Computed values

According to hybrid DFT (HSE06), indium bismuth selenide (InBiSe2) [R3m, no. 160] has a calculated electronic band gap of 0.85 eV.